rev-vdW-DF2 predicts that AlH(CH3)2Cl* + Cu* ⟶ Al(CH3)2Cl* + CuH* on the mixed Al-Cu termination of the θ phase of CuAl2, (101) face (remark: the saddle has no imaginary mode on a rigid slab) has a Al-H distance in the transition state (breaking bond) of 2.46 Å, a H-Cu distance in the transition state (forming bond) of 2.19 Å, a net Bader charge on the adsorbate in the transition state of -1.57 e and a zero-point correction to the forward barrier of -0.02 eV.